At the r2SCAN+rVV10 level, GdAgTe2 in P-421m shows a magnetic moment of 0.00 μB per atom.
At the r2SCAN+U level, NaO4PuRb2 in P2/m, no. 10 shows a magnetic moment of 0.00 μB per atom.
According to r2SCAN+U, Bi17W3O33 in P1 has a magnetic moment of 0.02 μB per atom.
According to r2SCAN+rVV10, Na3SnCl6 in R3 has a magnetic moment of 0.00 μB per atom.
According to DFT-r2SCAN, YFeIn in C2/m has a magnetic moment of 0.00 μB per atom.
According to DFT-r2SCAN, NiTe4V2 in C2/m, no. 12 has a magnetic moment of 0.00 μB per atom.
According to DFT-r2SCAN, CsF3Rb in Cm, no. 8 has a magnetic moment of 0.20 μB per atom.
According to DFT-r2SCAN, GdO2TeY in I4mm, no. 107 has a magnetic moment of 0.00 μB per atom.
According to DFT-r2SCAN, EuPd2As2 in I4/mmm has a magnetic moment of 0.00 μB per atom.
At the DFT-r2SCAN level, Ti4Zn2In3 in C2/m shows a magnetic moment of 0.00 μB per atom.
At the DFT-r2SCAN level, CoNi5 in C2/m shows a magnetic moment of 0.91 μB per atom.
According to r2SCAN+rVV10, BiPu2Te6Tl3 in C2/m, no. 12 has a magnetic moment of 0.00 μB per atom.
At the DFT-r2SCAN level, AlFe6Sn in P4/mmm, no. 123 shows a magnetic moment of 1.90 μB per atom.
At the DFT-r2SCAN level, Mo2Pd3 in I4/mmm shows a magnetic moment of 0.00 μB per atom.
At the DFT-r2SCAN level, P2Pd2U in P-3m1, no. 164 shows a magnetic moment of 0.51 μB per atom.
At the r2SCAN+rVV10 level, Ce2Sb in I4/mmm, no. 139 shows a magnetic moment of 0.05 μB per atom.